First-principles data

1. Pt2Pd2GeSi3 (space group Pm), Al substituting for Ge, 1 in 4: r²SCAN (remark: doubtful: it includes the strain energy of another functional's geometry) substitution energy E_sub -1.19 eV
2. Ge5SiN8 (space group R-3m), Bi substituting for Ge (4-fold site), 1 in 10: GGA-PBEsol substitution energy E_sub 4.25 eV
3. MgKAs (space group P4/nmm), bismuth dopant on a magnesium site (BiMg), substitution level 1/8: GGA-PBE substitution energy E_sub 2.60 eV
4. Al₄CuPt (space group I422), cadmium dopant on an aluminum site (CdAl), substitution level 1/16: GGA-PBE substitution energy E_sub 0.78 eV
5. MgCu2-type Pd₂Ba, copper dopant on a palladium site (CuPd), substitution level 1/16: vdW-DF-cx (remark: doubtful: it includes the strain energy of another functional's geometry) substitution energy E_sub 1.05 eV
6. ordered W₀.₂₅Mo₀.₇₅SeTe (space group P3m1), sulfur dopant on a tellurium site (STe) (site 2 of 4), substitution level 1/12: rVV10 substitution energy E_sub -1.24 eV
7. B2 cesium chloride, selenium dopant on a chlorine site (SeCl), substitution level 1/16: SevenNet-l3i5 (machine-learned potential) substitution energy E_sub 2.87 eV
8. Si3C2Ge (space group P21), Bi substituting for Ge, 1 in 4: PET-OMat-S (machine-learned potential) substitution energy E_sub 2.52 eV
9. PbLi₃ (space group Fm3̄m), indium dopant on a lead site (InPb), substitution level 1/8: PET-OMAD-S (machine-learned potential) substitution energy E_sub 0.28 eV
10. MgAl3B8 (space group P6/mmm), In substituting for Mg, 1 in 4: PET-MAD-S 1.6 (machine-learned potential) substitution energy E_sub 2.87 eV
11. ordered Ga₀.₅Al₀.₅N (space group P3m1), lead dopant on a gallium site (PbGa) (site 1 of 2), substitution level 1/8: MACE-MPA-0 (machine-learned potential) substitution energy E_sub 4.01 eV
12. willemite-II silicon nitride, aluminum dopant on a silicon site (AlSi), substitution level 1/12: MACE-MPA-0 (machine-learned potential) substitution energy E_sub 0.60 eV
13. ordered Fe₂As₀.₅P₀.₅ (space group P4mm), germanium dopant on an arsenic site (GeAs), substitution level 1/4: MACE-MPA-0 (machine-learned potential) (remark: not the ground state) substitution energy E_sub 0.19 eV
14. SnSi2 (space group I-4m2), Bi substituting for Sn, 1 in 10: SevenNet-0 (machine-learned potential) substitution energy E_sub 0.81 eV
15. beta-HGaO₂, magnesium dopant on a gallium site (MgGa), substitution level 1/8: PBEsol+D3 (remark: doubtful: it includes the strain energy of another functional's geometry) substitution energy E_sub 0.47 eV
16. BAs (boron arsenide), germanium dopant on an arsenic site (GeAs) in a sheet, substitution level 1/16: PBE+D3 (remark: doubtful: it includes the strain energy of another functional's geometry) substitution energy E_sub 0.94 eV